{"compound": "La7Bi3N2", "space_group": "I4/mmm", "method": "r²SCAN+rVV10", "occupation n_6p per Bi atom": 3.6, "occupied Bi 6p band centre relative to E_F [eV]": -2.68, "occupation n_2p per N atom": 3.8, "occupied N 2p band centre relative to E_F [eV]": -3.42}
{"compound": "Rb3Ge2TaO8", "space_group": "P-3m1", "method": "DFT (r2SCAN)", "occupation n_5d per Ta atom": 2.4, "occupied Ta 5d band center relative to the valence band maximum [eV]": -4.27, "occupation n_2p per O atom": 5.1, "occupied O 2p band center relative to the valence band maximum [eV]": -2.30}
{"compound": "KNaHg2Br6", "space_group": "R-3", "method": "r²SCAN+rVV10", "occupation n_3p per K atom": 6.0, "occupied K 3p band center relative to the valence band maximum [eV]": -11.51, "occupation n_5d per Hg atom": 10, "occupied Hg 5d band center relative to the valence band maximum [eV]": -5.42, "occupation n_4p per Br atom": 5.6, "occupied Br 4p band center relative to the valence band maximum [eV]": -1.00}
{"compound": "RbK2AlP2", "space_group": "Ibam", "method": "r²SCAN+rVV10", "occupation n_4p per Rb atom": 6.0, "occupied Rb 4p band center relative to the valence band maximum [eV]": -12.40, "occupation n_3p per K atom": 6.0, "occupied K 3p band center relative to the valence band maximum [eV]": -14.77, "occupation n_3p per Al atom": 1.9, "occupation n_3p per P atom": 4.5}
{"compound": "Ca2AgGa", "space_group": "Fm-3m", "method": "DFT (r2SCAN)", "occupation n_4d per Ag atom": 9.9, "occupied Ag 4d band centre relative to E_F [eV]": -4.79, "occupation n_4s per Ga atom": 1.6, "occupied Ga 4s band centre relative to E_F [eV]": -5.77, "occupation n_4p per Ga atom": 3.3, "occupied Ga 4p band centre relative to E_F [eV]": -1.15}
{"compound": "CoNi12Sb3", "space_group": "P4/mmm", "method": "DFT (r2SCAN)", "occupation n_5p per Sb atom": 3.6, "occupied Sb 5p band centre relative to E_F [eV]": -5.52}
{"compound": "Ba8AuZn2", "space_group": "C2/m", "method": "DFT (r2SCAN)", "occupation n_5p per Ba atom": 6.0, "occupied Ba 5p band centre relative to E_F [eV]": -14.49, "occupation n_5d per Au atom": 9.8, "occupied Au 5d band centre relative to E_F [eV]": -4.42, "occupation n_3d per Zn atom": 10, "occupied Zn 3d band centre relative to E_F [eV]": -7.07}
{"compound": "ZnInAsTe", "space_group": "R3m", "method": "r²SCAN+rVV10", "occupation n_3d per Zn atom": 10, "occupied Zn 3d band center relative to the valence band maximum [eV]": -6.93, "occupation n_5s per In atom": 1.1, "occupied In 5s band center relative to the valence band maximum [eV]": -5.92, "occupation n_5p per In atom": 1.7, "occupation n_4s per As atom": 1.6}
{"compound": "Sc4Ni5Zn", "space_group": "P4/mmm", "method": "DFT (r2SCAN)", "occupation n_3d per Sc atom": 2.0, "occupied Sc 3d band centre relative to E_F [eV]": -2.19, "occupation n_3d per Ni atom": 8.9, "occupied Ni 3d band centre relative to E_F [eV]": -2.01, "occupation n_3d per Zn atom": 10, "occupied Zn 3d band centre relative to E_F [eV]": -7.44}
{"compound": "SrAgAu2Zn", "space_group": "I-4m2", "method": "DFT (r2SCAN)", "occupation n_4d per Ag atom": 9.9, "occupied Ag 4d band centre relative to E_F [eV]": -4.72, "occupation n_5d per Au atom": 9.8, "occupied Au 5d band centre relative to E_F [eV]": -4.65, "occupation n_3d per Zn atom": 10, "occupied Zn 3d band centre relative to E_F [eV]": -7.44}
{"compound": "ScInVCl6", "space_group": "P-31c", "method": "r²SCAN+U+rVV10", "occupation n_3d per Sc atom": 1.5, "occupation n_5s per In atom": 1.9, "occupied In 5s band center relative to the valence band maximum [eV]": -2.49, "occupation n_5p per In atom": 0.7, "occupation n_3d per V atom": 3.6, "occupied V 3d band center relative to the valence band maximum [eV]": -0.90}
{"compound": "MoCr2C", "space_group": "Cmcm", "method": "DFT (r2SCAN)", "occupation n_4d per Mo atom": 5.1, "occupied Mo 4d band centre relative to E_F [eV]": -3.31, "occupation n_3d per Cr atom": 5.1, "occupied Cr 3d band centre relative to E_F [eV]": -2.65, "occupation n_2p per C atom": 3.3, "occupied C 2p band centre relative to E_F [eV]": -5.49}
{"compound": "LaAt4", "space_group": "P-1", "method": "r²SCAN+rVV10", "occupation n_5d per La atom": 1.8, "occupied La 5d band center relative to the valence band maximum [eV]": -2.05, "occupation n_4f per La atom": 0.2, "occupied La 4f band center relative to the valence band maximum [eV]": -0.91, "occupation n_6p per At atom": 5.2, "occupied At 6p band center relative to the valence band maximum [eV]": -1.61}
{"compound": "CeFe2Al8", "space_group": "Pbam", "method": "DFT (r2SCAN)", "occupation n_5d per Ce atom": 2.5, "occupied Ce 5d band centre relative to E_F [eV]": -2.84, "occupation n_4f per Ce atom": 1.2, "occupied Ce 4f band centre relative to E_F [eV]": -0.44, "occupation n_3d per Fe atom": 7.1, "occupied Fe 3d band centre relative to E_F [eV]": -2.04}
{"compound": "barium azide (Ba(N3)2)", "space_group": "P21/m", "method": "DFT (r2SCAN)", "occupation n_5p per Ba atom": 6.0, "occupied Ba 5p band center relative to the valence band maximum [eV]": -11.24, "occupation n_2p per N atom": 3.3, "occupied N 2p band center relative to the valence band maximum [eV]": -4.11}
{"compound": "Na2Cu3Ge4O12", "space_group": "P-1", "method": "r²SCAN+U", "occupation n_3d per Cu atom": 9.2, "occupied Cu 3d band center relative to the valence band maximum [eV]": -3.22, "occupation n_4s per Ge atom": 0.5, "occupied Ge 4s band center relative to the valence band maximum [eV]": -7.81, "occupation n_4p per Ge atom": 1.0, "occupied Ge 4p band center relative to the valence band maximum [eV]": -4.65}